Simulation summary

ordered In0.4Al0.6P0.4As0.6 [No. 160] / PET-OMAD-S (machine-learned potential) / shear modulus (Hill average): 32.36 GPa / Young's modulus (Hill average): 83.52 GPa / elastic constant C11: 115.5 GPa / elastic constant C12: 45.45 GPa / elastic constant C13: 37.04 GPa / elastic constant C33: 128.7 GPa
Suzuki-type CdCl8Na6 / PBEsol+D3(BJ) / shear modulus (Hill average): 14.78 GPa / Young's modulus (Hill average): 37.19 GPa / elastic constant C11: 58.53 GPa / elastic constant C12: 9.24 GPa / elastic constant C44: 10.36 GPa / Poisson's ratio (Hill average): 0.259